When rhombohedral GaInNSb (R3m) is calculated with rVV10, the V/N is 21.2 Å³/atom.
When trigonal YInAl2O6 (P-3m1) is calculated with MACE-MPA-0 (machine-learned potential), the V/N is 11.7 Å³/atom.
When monoclinic HfSn3S7Se (Pm) is calculated with r2SCAN+rVV10, the V/N is 23.4 Å³/atom.
When Co2Cu (P4/mmm) is calculated with PBE, the V/N is 13.7 Å³/atom.